Simulation summary

compound & space group & case & method & remark & result \\
\hline
the gas-phase reaction ReF2 → ReF + F & - & - & a collision-limit estimate on r2SCAN-D4//PBE0-D3(BJ) & not checked against measurements; a ground state's spin is unsure & upper bound on log10(k∞/s⁻¹) at 200 °C -47.0; upper bound on log10(k∞/s⁻¹) at 300 °C -35.9; upper bound on log10(k∞/s⁻¹) at 400 °C -28.1 \\
aqueous-phase conversion of [SnF(H$_{2}$O)$_{5}$]³⁺ to [SnF$_{2}$(H$_{2}$O)$_{4}$]²⁺ by coordination of F⁻ and loss of H$_{2}$O & - & - & ωB97M-V/SMD//B3LYP-D4 with 12 explicit outer waters & this method missed its lab check; the method's mean absolute error on like measurements is 1.8 log units & log K for binding at 25 °C 8.3; ΔG° of reaction at 25 °C -47.5 kJ mol⁻¹ \\
tetragonal PbTiO3 & P4mm & Bi on Pb's site, with the pure elements as reservoirs & rev-vdW-DF2 with HSE06 band edges & not checked against measurements & defect formation energy E^f for a mid-gap Fermi level 0.19 eV; most stable charge state with the Fermi level at midgap 1 e \\
gas-phase dissociative electron attachment e⁻ + ZnEt(SMe) → ZnEt⁻ + SMe & - & - & CCSD(T)//ωB97X-D3(BJ) & not checked against measurements & reaction threshold energy from thermochemistry at 0 K 2.60 eV \\
amorphous Al2O3 with 7.2 OH per nm² & - & reaction O-H* + MoO2Cl2 → O-MoO2Cl* + HCl at a full inhibitor layer of (diethylamino)trimethylsilane (bound by SiMe3(NEt2) + H* → SiC3H9* + C4H11N; 2.7 per nm²), less one molecule per cell,, 1.11 nm² cell, gas at 10 Pa & transition-state theory on optB88-vdW//r2SCAN+rVV10 & not checked against measurements; one patch of a glass that a learned potential made; the slab has a lower form; with estimated vibrations & Arrhenius activation energy of the reaction from the adsorbed state at 400 °C 1.13 eV; log10 k$_{fwd}$ (k$_{fwd}$ in s⁻¹, adsorbed reactant) at 400 °C 4.8; log10 of the rate constant of the reverse reaction in s⁻¹ at 400 °C 8.0; Arrhenius desorption energy E$_{des}$ of the gaseous product, T = 400 °C 0.41 eV; log10(k$_{des}$/s⁻¹) of the gaseous product at 400 °C 12.5; lg of the reactive collision probability at the surface at 400 °C -4.1 \\
a-InGaZnO$_{4}$ (cooling rate 3 K/ps) & - & In atom (bonded to 4 O and 1 H; to 6 O without the defect; 2.03 Å from the defect) at an O vacancy holding one H (charge -1; as H on metal; the missing O was bonded to 2 In and 1 Zn; nearest metals Zn at 1.4 Å, Ga at 1.5 Å, In at 2.4 Å, Zn at 2.9 Å and Zn at 3.5 Å) & LAK on r2SCAN geometries & such values missed their lab check, which had only other elements; a learned potential made the glass; metals trap two of the electrons, and in HSE06 such forms are almost never as stable as charge +1 & quadrupole coupling constant C_Q of ¹¹⁵In -150 MHz \\
beta-Si3N4 & P63/m & Ti on Si's site, charge -2, spin 1, about Cs symmetry, nucleus: Si with 4 N at 1.64 to 1.77 Å, 2.97 Å from the atom with the most spin, mean of 2 alike & r2SCAN on HSE06 geometries & - & atomic spin population (Voronoi partitioning) 0.050 electrons \\
unsupported (001) nanosheet comprising 6 cationic layers of t-HfO$_{2}$ (P42/nmc) & - & indexed to lattice parameters 3.6, 3.6 and 5.2 Å, both faces N-substituted, each with 1 × (2 N for 3 O) per 25 Å² cell & PBEsol on r2SCAN+rVV10 geometries & not checked against measurements; the film left that phase as it relaxed, and what it became depends on the search & slab excess energy over the bulk crystal and isolated NH$_{3}$ and H$_{2}$O at 0 K, divided by the combined area of both faces 4.354 J m⁻²; total energy referenced to the monoclinic (P21/c) bulk crystal and isolated NH$_{3}$ and H$_{2}$O at T = 0 K 1286.3 meV per cation; formation energy from the clean slab per 2 N substituted for 3 O (NH$_{3}$ consumed, H$_{2}$O released, negative if exothermic) 4.618 eV; abs(E$_{vac}$(top face) − E$_{vac}$(bottom face)) 0.00 eV \\
one Al atom on free-standing graphene with a divacancy & - & at its deepest site & r2SCAN+rVV10 & the spin state depends on the k-mesh & Hirshfeld spin moment of Al 0.07 μB; total spin magnetic moment 1 μB \\
interstitial O in non-crystalline In-Ga oxide of metal ratio In:Ga = 1:2 & - & site with a peroxo group for q = 0, binding Ga (1.93 Å) and In (2.58 Å) through one O, and two In (2.09, 2.22 Å) through the other & HSE06 hybrid DFT & a learned potential made the glass; not checked against measurements, and a related check on crystals missed; a single hole may be bound too weakly; one site in one model & effective correlation energy U_eff -1.02 eV \\
zinc-blende SiC (3C, F-43m) with 6.25% B substitution on the Si sublattice (3.0×10²¹ dopants/cm³) & - & periodic dopants in the neutral charge state, lattice vectors of the r2SCAN-relaxed undoped host, spin-orbit effects omitted & HSE06 on r2SCAN geometries & not checked against measurements & shift of the valence band maximum on doping, referenced to the host atomic cores 0.354 eV; remaining spectral weight at the top of the valence band 97 %; B character of the VBM 2.5 %; E$_{C}$(doped) − E$_{C}$(undoped) with the host cores aligned 0.264 eV; Bloch spectral weight of the CB edge 99 %; B share of the CB edge 0.9 % \\
amorphous multicomponent oxide with In, Ga and Zn cations in a mole ratio of 5:1:3 & - & In atom (bonded to 4 O; to 5 O without the defect; 3.86 Å from the defect) at an O vacancy holding one H (charge -1; as H on metal; the missing O was bonded to 3 In and 1 Zn; nearest metals In at 1.9 Å, Zn at 2.3 Å, In at 2.3 Å, In at 2.5 Å and In at 3.7 Å) & LAK on r2SCAN geometries & such values missed their lab check, which had only other elements; a learned potential made the glass; it may ionize in a larger cell; metals trap two of the electrons, and in HSE06 such forms are almost never as stable as charge +1 & quadrupole coupling constant C_Q of ¹¹⁵In 281 MHz \\
the aqueous conversion of [Ce(HO2)(H2O)7]³⁺ (distorted capped square antiprismatic, singlet, ligand bound by 1 O and 1 OH, protonated at coordinated O) to [Ce(HO2)(H2O)8]³⁺ (bicapped square antiprismatic, singlet, ligand bound by 1 O and 1 OH, protonated at coordinated O) & - & balanced by liquid water; ligand, in any protonation state: peroxide & PBE0-D3(BJ)/SMD//B3LYP-D4 with no outer waters & not checked against measurements & change in standard Gibbs free energy at 25 °C 23.9 kJ mol⁻¹ \\
Si(OEt)4 adsorbed on α-quartz SiO2(0001) with 9.7 geminal silanols per nm² & - & molecular adsorbate, areal density 0.70 nm⁻² & rev-vdW-DF2//r2SCAN+rVV10 & the same calculation in r2SCAN+rVV10 missed its lab check & ΔE$_{ads}$ (negative means binding) -0.74 eV \\
pristine CoSi$_{2}$(111) terminated by a complete Si–Co–Si triple layer & - & Si atom (in CH3Cl2Si; bonded to C and 2 Cl, and to Co of the surface) of reacted SiMeCl3 (split into CH3Cl2Si (on Co and Si) and Cl (on Co and Si)), adsorbed at an areal density of 0.91/nm² & RPBE ΔSCF on r2SCAN+rVV10 geometries & its lab check passed, but had no case like this; other products may be lower & Si 2p3/2 binding energy (referenced to the Fermi level, calibrated to one measured line) 101.01 eV; Si 2p3/2 CLS relative to the substrate component 1.51 eV \\
RuAl(110) (clean surface) & - & surface Al atom (bonded to 6 Ru and 3 Al, and to O of the adsorbate; 0.1 Å above the adsorbate-free surface's top heavy atom) beside reacted MoOCl4 (split into Cl3MoO (on Al and Ru) and Cl (on Al and Ru)), adsorbed at an areal density of 1.00/nm² & r2SCAN ΔSCF on r2SCAN+rVV10 geometries & its lab check passed, but had no case like this; other products may be lower & Al 2p3/2 CLS relative to the substrate component 0.57 eV; initial-state term of ΔE$_{B}$(Al 2p3/2) relative to the substrate line 0.59 eV; core-hole screening contribution to the Al 2p3/2 BE shift relative to the substrate signal -0.02 eV \\
interfacial Cu in the Ir(111)/Ta-TaN(0001) coincidence interface (Ta-terminated TaN, WC structure type) & - & 1.02 nm² of interface per solute atom, surface cell ratio 16:13, relative rotation 13.9°, residual TaN strain 2.7% / 2.7% & RPBE & not checked against measurements; an idealized interface, with no sites tried inside the TaN & lowest segregation energy, referenced to a substitutional site in bulk Ir (negative values favour segregation) -0.26 eV \\
germanium & - & vanadium in an interstitial position, μ$_{tot}$(q = +2) = 3 μB, μ$_{tot}$(q = +1) = 4 μB & HSE06 hybrid DFT & such energies were too low in their lab check & vertical transition energy for radiative electron capture, initial charge state +2 0.46 eV; E$_{opt}$ (vertical), electron photoionization to the conduction band from charge +1 0.50 eV; classical (Franck-Condon) emission energy for radiative hole capture at charge +1 0.30 eV; Franck-Condon photoionization energy for hole release from charge +2 0.33 eV \\
Lu$_{5}$Pt$_{3}$ & P6$_{3}$/mcm & r2SCAN-optimized geometry & HSE06 hybrid DFT & - & ballistic conductance per unit area across the (0001) plane 0.532 ×10¹⁵ S/m²; ballistic conductance per unit area across the (10-10) plane 0.353 ×10¹⁵ S/m²; ballistic conductance per unit area across the (11-20) plane 0.357 ×10¹⁵ S/m²; ballistic conductance per unit area across the (10-11) plane 0.470 ×10¹⁵ S/m² \\
the reaction AlH(CH3)* → Al(CH3)* + H* on Al-terminated Al3Ti(110) & - & - & harmonic transition-state theory on optB88-vdW//rev-vdW-DF2 & the same calculation in rev-vdW-DF2 missed its lab check on barriers & log10 k$_{f}$(200 °C) in s⁻¹ 10.2; log10 k$_{f}$(300 °C) in s⁻¹ 10.8; log10 k$_{f}$(400 °C) in s⁻¹ 11.2; log10(k$_{rev}$/s⁻¹) at 300 °C, per site at unit coverages 11.0 \\
neutral Nb atom interacting with a neutral Cd atom in vacuum & - & pair energy minus the sum of the isolated-atom energies, lowest state found & scalar-relativistic LDA & not checked against measurements & pair potential V(r) at r = 1.3 Å 59.90 eV; pair potential V(r) at r = 1.4 Å 39.90 eV; pair potential V(r) at r = 1.5 Å 26.59 eV; pair potential V(r) at r = 1.6 Å 17.67 eV; pair potential V(r) at r = 1.8 Å 7.529 eV; pair potential V(r) at r = 2 Å 2.753 eV \\
molybdenum & Im-3m & single vacancy ($\mathrm{V_{Mo}}$), larger supercell with 250 lattice sites & r2SCAN meta-GGA & this method missed its lab check on diffusion in compounds, but not in pure metals & activation barrier for hopping 1.37 eV \\
otherwise H-passivated (110) surface of Si & - & band of the Si-H stretch of SiH bonded to Ge and two Si (one mode per cell) at the reacting site after the step SiH4(g) → SiH3* + H* (at two bonded surface atoms (bare Ge and bare Ge)), in-plane cell area of 1.3 nm² & r2SCAN+rVV10 & the product may have lower forms & average bond length for the stretching mode 1.494 Å; Cartesian harmonic force constant k coupling the two atoms along their bond 15.9 eV/Å² \\
free-standing Hf$_{0.5}$Zr$_{0.5}$O$_{2}$ slab (parent phase: polar orthorhombic Pca21, orientation: (001), cation layers: 6) & - & polar axis c, Hf and Zr in alternate planes, 1×2 cell, with 2 × (OH⁻ added on the positive face and H⁺ added on the negative face), doped with 1 Ge for Hf per 53 Å² cell, dopants in the outermost cation layer at the polarization's negative face & one-shot HSE06 on r2SCAN+rVV10 orbitals and geometries & the same calculation in r2SCAN+rVV10 missed its lab check; includes a lasting rearrangement of the host & segregation energy from the film's middle (negative if favorable) -1.578 eV per Ge \\